Calculated properties

ZrIrPdAl (F-43m), (110) surface, 9.0 Å film
functional: PET-OMat-S (machine-learned potential)
specific surface energy: 1.33 J/m^2

MnFe (P-6m2, No. 187)
functional: GGA-PBEsol
formation energy: -0.07 eV/atom

Fe3Si4 (C2/m, No. 12), (001) facet, t_film = 8.9 Å
functional: HSE
net magnetization: 0.80 μ_B/atom

Nb2Cr3Al (R-3m, No. 166), neutral Al antisite on the Cr site (Al_Cr), 24-atom supercell
functional: GGA-PBEsol
DOS near EF (about ±0.4 eV): 0.724 states/eV per atom

beta-SrCN2
functional: GGA-PBEsol
calculated direct gap Eg,dir: 4.191 eV

Be2CuGaS4 (I-42m, No. 121), substitutional Sn on the Ga site (Sn_Ga), 1 out of 4
functional: PBEsol+D3
remark: doubtful: it includes the strain energy of another functional's geometry
substitution energy: 2.17 eV

HgCrF6 (R-3)
functional: GGA-PBEsol
DOS near EF (about ±0.4 eV): 0.485 states/eV per atom
spin polarization ratio near the Fermi energy: 100 %
maximum local spin moment: 1.689 μB

ordered Mg0.5Cd0.5S0.75Te0.25 (R3m, No. 160), substitutional Bi on the Te site (Bi_Te), 1 out of 4
functional: GGA-PBEsol
remark: doubtful: the moment doesn't fit the electron count, so bands are partly filled on this k-mesh
M_tot per cell: 0.630 μB
maximum local spin moment: 0.194 μB

ordered In0.75Ga0.25As0.5Sb0.5 (Pmm2, No. 25), substitutional Al on the In site (Al_In) (site 2 of 2), 1 out of 12
functional: PBE0
calculated maximum gap around the Fermi energy: 0.735 eV
calculated E_LUMO − E_HOMO: 0.735 eV

ordered Cd0.6Zn0.4S0.4Te0.6 (R3m, No. 160)
functional: r²SCAN
hole eff. mass (directional harmonic avg.): 0.262 m_e

ordered BaCd0.5Zn0.5OS (P3m1, No. 156), (11-20) facet, t_film = 10.2 Å
functional: HISS
calculated direct gap Eg,dir: 3.853 eV

TiVO3 (R32, No. 155), neutral Ti antisite on the vanadium site (Ti_V), 40-atom supercell, referenced to the pure elements
functional: TM
remark: doubtful: it includes the strain energy of another functional's geometry
formation enthalpy: -1.14 eV

CsCl-type RhIn (Pm-3m, No. 221), substitutional Sn on the In site (Sn_In), 1 out of 16
functional: GGA-PBEsol
substitution energy: 0.12 eV

BiBO3 (P21/c, No. 14)
functional: sX-LDA
calculated direct gap Eg,dir: 4.078 eV

Fe4CoGa (Cm, No. 8)
functional: MACE-MPA-0 (machine-learned potential)
mean atomic volume: 12.1 Å³ per atom

In2Ga2ZnCuO8 (Pm, No. 6)
functional: r²SCAN
mean atomic volume: 11.7 Å³ per atom

SnPb5O8 (P2/m, No. 10)
functional: HSE
median optical excitation energy: 6.822 eV

Ag2IrF6 (P-31m, No. 162), substitutional Co on the Ag site (Co_Ag), 1 out of 6
functional: N12
remark: doubtful: it includes the strain energy of another functional's geometry
substitution energy: 0.05 eV

atokite (Pd3Sn), (311) facet, t_film = 4.8 Å
functional: GGA-PBEsol
work function: 4.73 eV

ordered Mg0.4Cd0.6Se0.6Te0.4 (R3m, No. 160), (11-20) facet, t_film = 6.6 Å
functional: HISS
calculated direct gap Eg,dir: 2.847 eV

ordered Sn2.5Si0.5N4 (Pm, No. 6)
functional: r²SCAN
electron effective mass m*: 0.17 m_e

LaRhGeO (P4/nmm, No. 129), (100) facet, t_film = 4.1 Å
functional: HSE
remark: doubtful: it includes the strain energy of another functional's geometry
specific surface energy: 1.10 J/m^2

Mg2ZnN2 (C2/m, No. 12), (100) facet, t_film = 18.5 Å
functional: r²SCAN+D3(BJ)-ATM
specific surface energy: 1.48 J/m^2

Co3NiAl4 (P4/mmm)
functional: r²SCAN
DOS near EF (about ±0.4 eV): 0.362 states/eV per atom
spin polarization ratio near the Fermi energy: 20.33 %
maximum local spin moment: 0.566 μB

MnCo5Ga2 (I4/mmm, No. 139), (100) facet, t_film = 4.0 Å
functional: HSE
remark: doubtful
work function: 4.30 eV

AgNCS (P21/m, No. 11)
functional: r²SCAN+D3(BJ)
remark: doubtful
hole eff. mass (directional harmonic avg.): 0.696 m_e

Hf2TaS3Se3, substitutional vanadium on the Ta site in a sheet, 25% V doping
functional: GGA-PBEsol
DOS near EF (about ±0.4 eV): 0.358 states/eV per atom
spin polarization ratio near the Fermi energy: 16.00 %
M_tot per cell: 2.116 μB
maximum local spin moment: 1.664 μB

BaNiGa3 (I4mm, No. 107), (100) facet, t_film = 4.4 Å
functional: r²SCAN+rVV10
remark: doubtful: it includes the strain energy of another functional's geometry
specific surface energy: 0.98 J/m^2

Zr3Co2Ga4 (P-6, No. 174), neutral Co antisite on the Ga site (Co_Ga) (9-fold site), 27-atom supercell
functional: r²SCAN+rVV10
DOS near EF (about ±0.4 eV): 0.661 states/eV per atom

BaCuBi (P-6m2)
functional: HSE
DOS near EF (about ±0.4 eV): 0.134 states/eV per atom

Sc2Zn2O5 (P-3m1, No. 164)
functional: SevenNet-l3i5 (machine-learned potential)
lowest zone-centre optic mode frequency (negative when imaginary): 48.33 cm^-1

MgLaPt4Al2 (R-3m, No. 166)
functional: r²SCAN+rVV10
DOS near EF (about ±0.2 eV): 0.352 states/eV per atom